Within HISS, an O vacancy with added N near the interface of amorphous Hf0.5Zr0.5O2 on amorphous SiO2 (1.2 Å into the amorphous Hf0.5Zr0.5O2 from interface 1) (remark: one site in one model; shallow levels aren't counted; the passivant doesn't stay bonded at the defect; the defect moves or rebonds away from this site; includes a wider rearrangement of the stack; a more oxidized form may be more stable) is found to have a q(EF = E_VBM), a-Hf0.5Zr0.5O2 of 5 e and a thermodynamically stable charge state for EF at the a-Hf0.5Zr0.5O2 CBM of -1 e.